Simulation summary

Task: estimate the DFT-r2SCAN result for CaHfV2O8 [I-4m2].
Answer: largest electro-optic tensor element rij 3.98 pm/V, (n³r)_max 32.6 pm/V and maximum n³r/ε with ε along the applied field 2.33 pm/V

Q: What does r²SCAN and r²SCAN+rVV10 give for monoclinic BaAu₂GeSe₂S₂ [C2]?
A: The largest electro-optic tensor element rij is 7.07 pm/V, the (n³r)_max is 116 pm/V and the maximum n³r/ε with ε along the applied field is 8.64 pm/V.

Task: estimate the DFT-r2SCAN result for orthorhombic AgSb₅O₁₃ [Cmcm].
Answer: first moment of the normalized silver partial phonon density of states 59 cm⁻¹, first moment of the normalized antimony partial phonon density of states 237 cm⁻¹ and first moment of the normalized oxygen partial phonon density of states 467 cm⁻¹

Q: What does r²SCAN+rVV10 and r²SCAN give for monoclinic C₄H₁₀CdCl₄F₆N₂ [C2/c]?
A: The frequency ω of the strongest infrared-active mode is 3063 cm⁻¹, the band strength A of the most intense IR absorption is 3129 km/mol, the combined IR intensity of all vibrational modes is 12745 km/mol and the highest polar longitudinal optical phonon frequency is 3217 cm⁻¹.